## beta-BW (#63), lattice parameters ordered b > a > c
RPBE + Boltzmann transport with electron-phonon scattering results
remark: the same calculation in r2SCAN missed its lab check
electrical resistivity due to phonon scattering at 295 K, current along a: 18.2 μΩ cm
phonon-limited electrical resistivity along b at 295 K: 13.9 μΩ cm
ρc(295 K), phonon-limited: 12.9 μΩ cm
phonon-limited electrical resistivity at 295 K from the direction-averaged conductivity: 14.7 μΩ cm
phonon-limited electron mean free path at 295 K, calculated as ρλ divided by the phonon-limited resistivity: 4.91 nm

## trigonal Ni2Ga3 intermetallic (#164)
r2SCAN + Boltzmann transport results
remark: this method missed its lab check
electrical resistivity due to phonon scattering at 295 K, current along a: 6.11 μΩ cm
ρc(295 K), phonon-limited: 8.91 μΩ cm
direction-averaged phonon-limited resistivity at 295 K: 6.82 μΩ cm

## cubic OsAl intermetallic (#221)
RPBE + Boltzmann transport with electron-phonon scattering results
remark: the same calculation in r2SCAN missed its lab check
resistivity due to electron-phonon scattering at 295 K: 7.00 μΩ cm
phonon-limited electron mean free path at 295 K, calculated as ρλ divided by the phonon-limited resistivity: 8.13 nm

## AlB2-type B2Zr
PBEsol + Boltzmann transport with electron-phonon scattering results
remark: the same calculation in r2SCAN missed its lab check
electrical resistivity due to phonon scattering at 295 K, current along a: 4.33 μΩ cm
ρc(295 K), phonon-limited: 5.45 μΩ cm
phonon-limited electrical resistivity at 295 K from the direction-averaged conductivity: 4.64 μΩ cm
phonon-limited electron mean free path at 295 K, calculated as ρλ divided by the phonon-limited resistivity: 49.3 nm